Simulation summary

We ran r2SCAN with HSE06's shift on Si₀.₈₂Ti₀.₁₈O₂ glass (remark: a learned potential made the glass) and found that its calculated optical band gap (Tauc) is 5.18 eV and its refractive index at a wavelength of 633 nm is 1.580. We ran r2SCAN with HSE06's shift on Ge₀.₁₁Sb₀.₂₅Te₀.₃₇Se₀.₂₇ glass (remark: a learned potential made the glass; this method failed a lab check: Tauc gap, between like materials) and found that its calculated optical band gap (Tauc) is 0.874 eV. When In₀.₅₆Sn₀.₂₅Zr₀.₁₉O₁.₇₂ glass is calculated with r2SCAN with HSE06's shift (remark: a learned potential made the glass), the calculated optical band gap (Tauc) is 2.75 eV and the refractive index at a wavelength of 633 nm is 2.091. We ran r2SCAN with HSE06's shift on amorphous Al51Hf49 oxide (remark: a learned potential made the glass) and found that its calculated optical band gap (Tauc) is 5.64 eV and its refractive index at a wavelength of 633 nm is 1.910. We ran r2SCAN with HSE06's shift on silicon boron oxynitride glass (B/(Si+B) = 0.18, N/(N+O) = 0.25) (remark: a learned potential made the glass) and found that its calculated optical band gap (Tauc) is 5.95 eV and its refractive index at a wavelength of 633 nm is 1.619. When amorphous Hf87Ti13 oxide is calculated with r2SCAN with HSE06's shift (remark: a learned potential made the glass), the calculated optical band gap (Tauc) is 4.26 eV and the refractive index at a wavelength of 633 nm is 2.143. We ran r2SCAN with HSE06's shift on amorphous La21.8Ti15.2O63 (remark: a learned potential made the glass) and found that its calculated optical band gap (Tauc) is 4.56 eV and its refractive index at a wavelength of 633 nm is 2.146. We ran r2SCAN with HSE06's shift on Al₀.₅₃Mg₀.₂₄Ca₀.₁₇B₀.₀₆O₁.₂₉₅ glass (remark: a learned potential made the glass) and found that its calculated optical band gap (Tauc) is 5.31 eV and its refractive index at a wavelength of 633 nm is 1.671. We ran r2SCAN with HSE06's shift on Hf₀.₈₇La₀.₁₃O₁.₉₄ glass (remark: a learned potential made the glass) and found that its calculated optical band gap (Tauc) is 5.46 eV and its refractive index at a wavelength of 633 nm is 2.098. When B₀.₅₉P₀.₂₃Al₀.₁₈O₁.₇₃ glass is calculated with r2SCAN with HSE06's shift (remark: a learned potential made the glass), the calculated optical band gap (Tauc) is 7.63 eV and the refractive index at a wavelength of 633 nm is 1.497. We ran r2SCAN with HSE06's shift on aluminum hafnium strontium oxynitride glass (Hf/(Al+Hf+Sr) = 0.17, Sr/(Al+Hf+Sr) = 0.06, N/(N+O) = 0.07) (remark: a learned potential made the glass) and found that its calculated optical band gap (Tauc) is 5.20 eV and its refractive index at a wavelength of 633 nm is 1.794. We ran r2SCAN with HSE06's shift on Hf₀.₆₇Nb₀.₃₃O₂.₁₆₅ glass (remark: a learned potential made the glass) and found that its calculated optical band gap (Tauc) is 4.34 eV and its refractive index at a wavelength of 633 nm is 2.135.